Calculated properties

* thallium indium disulfide (space group I4/mcm): DFT-PBEsol mass per unit volume 6.42 g cm⁻³
* Ga2LaNi (space group Cmcm): r2SCAN+rVV10 magnetic moment 0.00 Bohr magnetons per atom
* BiTaO4 (space group C2/c): DFT-r2SCAN mass per unit volume 9.53 g cm⁻³, cohesive energy of the solid 5.99 eV per atom; vs lab value: BiTaO4 (phase not stated): density = 9.149 g/cm³ (from XRD lattice parameters)
* CrO6OsSr2 (space group I4/m): DFT-PBE calculated band gap Eg 0.26 eV